- tetragonal ZrNb2CN2 (I4mm, tetragonal): PET-MAD-S 1.6 (machine-learned potential) average volume per atom 11.6 Å³ per atom
- orthorhombic LaYPdCu (Amm2, orthorhombic): optB88-vdW average volume per atom 23.7 Å³ per atom
- tetragonal BaCu2Te2 (I4/mmm, tetragonal): DFT-PBEsol average volume per atom 24.7 Å³ per atom
- gamma-MoC (P-6m2, hexagonal): DFT (LDA) average volume per atom 10.0 Å³ per atom
- orthorhombic LaZnAl2Ge (Fmm2, orthorhombic): DFT-PBEsol average volume per atom 19.5 Å³ per atom
- YCo2SiP (I4mm): r2SCAN+rVV10 average volume per atom 14.0 Å³ per atom
- orthorhombic ordered CsNa0.5Li0.5Te0.25Se0.75 (Fmm2, orthorhombic), at p = 1.5 GPa: PET-OMat-S (machine-learned potential) average volume per atom 31.8 Å³ per atom
- AgSnGaF6 (P3), +3% biaxial strain in the (0001) plane: DFT-r2SCAN average volume per atom 14.2 Å³ per atom
- Y2PdTe (R-3m): SevenNet-0 (machine-learned potential) average volume per atom 28.1 Å³ per atom
- MoCuZn2 (P4/mmm): DFT (LDA) average volume per atom 12.8 Å³ per atom
- CoNi7 (Fm-3m): HSE12 (remark: doubtful) average volume per atom 11.4 Å³ per atom
- trigonal Ta2WTi2C5 (P3m1, trigonal): DFT-r2SCAN average volume per atom 11.0 Å³ per atom